Q: What does MACE-MPA-0 (machine-learned potential) give for intermetallic Zr₂OsCo₃ [R3̄m, No. 166]?
A: The elastic stiffness constant C44 is 62.73 GPa, the polycrystalline Poisson's ratio ν (Hill average) is 0.355, the vL (polycrystal) is 5.102 km s⁻¹, the shear sound speed (polycrystalline) is 2.418 km s⁻¹ and the Debye temperature from elastic wave velocities is 331.0 K.

Task: estimate the PBEsol result for sodium tantalum niobium oxide (Na₂TaNbO₆) [R3, No. 146] ([11̄00]–[0001] shear strain: +2.25%).
Answer: mean distance to the closest neighbouring atom 1.994 Å, minimum first-shell coordination distance d_min of Ta 1.913 Å and maximum first-shell bond length around tantalum 2.098 Å